First-principles data

According to PBEsol, the (110) surface of TiTaSi4 in C2/m (3.4 Å film) has a work function Φ of 3.91 eV.